First-principles data

Crystal & System & Method & Remark & Result \\
\hline
CH3CHCHC adsorbed on the Al-terminated RuAl(100) surface & - & rev-vdW-DF2 & - & shortest C–Al bond length between adsorbate and surface 1.93 Å; shortest C–Ru bond length between adsorbate and surface 2.27 Å; max. C-C bond length (adsorbate) 1.53 Å; longest C-H bond length in the adsorbate 1.11 Å \\
CH2CHC on the γ-TiAl(110) surface terminated by Al & - & rev-vdW-DF2 & - & shortest C–Al bond length between adsorbate and surface 2.08 Å; shortest C–Ti bond length between adsorbate and surface 2.08 Å; max. C-C bond length (adsorbate) 1.43 Å; longest C-H bond length in the adsorbate 1.10 Å \\
CH3 on nitrogen-covered, Al-terminated θ-CuAl2(001) (N coverage 8.2 nm⁻²) & 1.46 nm² surface supercell & rev-vdW-DF2 & the surface itself rearranges; the search may have missed a lower arrangement of the layer; may include a further rebuilding of the surface & shortest C–Al bond length between adsorbate and surface 2.10 Å; longest C-H bond length in the adsorbate 1.11 Å \\
CH2CH adsorbed on the Al-terminated Al3Ta(110) surface & - & rev-vdW-DF2 & - & shortest C–Al bond length between adsorbate and surface 2.02 Å; longest C-H bond length in the adsorbate 1.10 Å; d(C–C) in the adsorbate 1.38 Å \\
CH2 on clean NiAl(110) & intact molecule, surface coverage 1.08 nm^-2 & r²SCAN+rVV10 & - & shortest bond from adsorbate C to surface Al 2.07 Å; shortest bond from adsorbate C to surface Ni 1.98 Å; largest change in C–H bond distance upon adsorption 0.039 Å \\
CH3NCH adsorbed on the Al-terminated Al3Ti(110) surface & - & rev-vdW-DF2 & - & shortest C–Al bond length between adsorbate and surface 1.95 Å; shortest C–Ti bond length between adsorbate and surface 2.46 Å; shortest N–Al bond length between adsorbate and surface 1.90 Å; shortest N–Ti bond length between adsorbate and surface 2.49 Å; length of the C–H bond in the adsorbed state 1.10 Å; longest C-N bond length in the adsorbate 1.47 Å \\